{"formula": "Ru2PtNi", "sg": "No. 65", "xc": "r²SCAN", "resistivity at 300 K [μΩ cm]": 15.0}
{"formula": "Lu3Pd6Ag2Au", "sg": "No. 12", "xc": "vdW-DF2", "remark": "doubtful: it includes the strain energy of another functional's geometry", "energy of formation [eV per atom]": -0.68}
{"formula": "CaZn3Al", "sg": "No. 107", "case": "at 2 GPa", "xc": "HSE06", "density of states within about 0.2 eV of the Fermi level [states/eV per atom]": 0.337}
{"formula": "TaIrCu4", "sg": "No. 216", "xc": "LDA", "volume [Å³ per atom]": 12.1}